DFT results

HfZrO4 [Pc], C on O's site next to F on O's site, an ordered alloy, in its lowest form at each charge; DFT-r2SCAN (remark: one charge would lose its carrier to a band; not checked against measurements); transition level above valence band (-1/-2) 4.67 eV; pressure coefficient of the transition level's height above the valence band (-1/-2) 19 meV/GPa; pressure coefficient of the transition level's depth below the conduction band (-1/-2) -6 meV/GPa
diamond cubic Si, potassium interstitial defect; r²SCAN with HSE06 band edges + a hydrogenic model with r²SCAN's band mass (remark: a lower state may be missing); transition level above valence band (+1/0) 1.11 eV; transition level below conduction band (+1/0) 0.03 eV; vs experiment: Si (Fd-3m): defect level below the conduction band = 0.04 eV (for K, donor, interstitial, implanted, annealed 720 C), defect level below the conduction band = 0.073 eV (for K, donor, interstitial, implanted, annealed 620 C)
F on Se's site beside a vacancy of Se in the same plane in free-standing monolayer 2H-WSe2; rev-vdW-DF2 (remark: the same atoms are lower as another defect; such values missed their lab check); transition level above valence band (+1/0) 0.60 eV; transition level below conduction band (+1/0) 1.00 eV; transition level relative to the vacuum level (+1/0) -4.72 eV; transition level above valence band (0/-1) 1.34 eV; transition level below conduction band (0/-1) 0.25 eV; transition level relative to the vacuum level (0/-1) -3.97 eV
HfO2 [Pca21], vacancy of O, on the O site with 4 Hf neighbours at a mean 2.18 Å, net spin 0 μB at charge +2 and 1 μB at charge +1, in a metastable form at charge +1; DFT-r2SCAN (remark: this method missed its lab check); transition level above valence band (+2/+1) 2.95 eV; transition level below conduction band (+2/+1) 1.99 eV
InGaZnO$_{4}$ [P2/m, no. 10], nitrogen dopant on an oxygen site complexed with a fluorine dopant on an oxygen site, cation-ordered structure, lowest-energy configuration for each charge state; DFT-r2SCAN (remark: its two charges lie on unlike sites or axes; not checked against measurements); transition level above valence band (+1/0) 0.67 eV; pressure coefficient of the transition level's height above the valence band (+1/0) -22 meV/GPa; pressure coefficient of the transition level's depth below the conduction band (+1/0) 42 meV/GPa
4H-SiC, calcium dopant on a silicon site, at the 2a Wyckoff position with 4 C nearest neighbours, average distance 1.88 Å; DD-RSH-CAM; transition level above valence band (+1/0) 0.75 eV; transition level below conduction band (+1/0) 2.58 eV; transition level above valence band (0/-1) 1.18 eV; transition level below conduction band (0/-1) 2.16 eV; transition level above valence band (-1/-2) 1.74 eV; transition level below conduction band (-1/-2) 1.59 eV
cubic Y2O3 [Ia-3], interstitial C; DD-RSH-CAM (remark: a lower state may be missing; the host's gap may be too wide; this method missed its lab check); transition level above valence band (+4/+2) 3.70 eV; transition level below conduction band (+4/+2) 3.38 eV; transition level above valence band (-1/-2) 5.92 eV; transition level below conduction band (-1/-2) 1.16 eV
Mo atom at an interstitial site inside a suspended 2H-MoTe$_{2}$ monolayer; rev-vdW-DF2 (remark: such values missed their lab check); transition level above valence band (+2/+1) -0.28 eV; transition level below conduction band (+2/+1) 1.39 eV; transition level relative to the vacuum level (+2/+1) -5.36 eV; transition level above valence band (+1/0) 0.16 eV; transition level below conduction band (+1/0) 0.95 eV; transition level relative to the vacuum level (+1/0) -4.92 eV